DFT results

compound	symmetry	system	theory	result
C40 VSi2	P6422	spin-orbit: if heavy	DFT-r2SCAN	ω_log (r2SCAN, with any SOC correction) 34.7 meV; clean-limit λL (r2SCAN, SOC-corrected where applicable) 83 nm; r2SCAN superconducting coherence length in the clean limit, including any spin-orbit correction 393 nm; λ⟨ω²⟩ (r2SCAN, with any SOC correction) 567 meV²
antiperovskite InNi3N	-	spin-orbit: if heavy	DFT-r2SCAN	ω_log (r2SCAN, with any SOC correction) 18.2 meV; λ⟨ω²⟩ (r2SCAN, with any SOC correction) 154 meV²; pair-breaking current density in the absence of defects 0.00 MA/cm²
ThSi2-type BaGe2	I41/amd	spin-orbit: if heavy	DFT-r2SCAN	ω_log (r2SCAN, with any SOC correction) 10.3 meV; clean-limit λL (r2SCAN, SOC-corrected where applicable) 98 nm; r2SCAN superconducting coherence length in the clean limit, including any spin-orbit correction 66 nm; spread of the SC gap Δ(k) over the FS (r2SCAN, incl. any SOC correction) 31 %; λ⟨ω²⟩ (r2SCAN, with any SOC correction) 127 meV²
ordered Ga0.4Al0.6	R-3m	spin-orbit: if heavy	DFT-r2SCAN	ω_log (r2SCAN, with any SOC correction) 16.0 meV; clean-limit λL (r2SCAN, SOC-corrected where applicable) 24 nm; r2SCAN superconducting coherence length in the clean limit, including any spin-orbit correction 446 nm; spread of the SC gap Δ(k) over the FS (r2SCAN, incl. any SOC correction) 45 %; λ⟨ω²⟩ (r2SCAN, with any SOC correction) 283 meV²